With GFN1-xTB (tight binding), we obtain for Al4Ga2AsP5 (space group P1) a volume per atom of 21.8 Å3/atom.
With HSEsol, we obtain for a free-standing 2D crystal of Sn2PtSe6 (space group #148) (1-layer) a conduction band minimum below the vacuum level of 4.55 eV.
Calculations on neutral Sr_i in SrY2Ag2Al7 (space group #12) (36-atom supercell, referenced to the pure elements) with SOGGA (remark: doubtful: it includes the strain energy of another functional's geometry) yield a formation energy E_f of 3.67 eV.
With r2SCAN meta-GGA, we obtain for the (101) surface plane of SrLa3Zn2 (space group #123) (film 10.9 angstroms in thickness) a ⟨dNN⟩ of 3.236 Å, a z_max − z_min of the slab's atomic positions of 9.225 Å and a shortest interatomic distance d_min of 3.001 Å.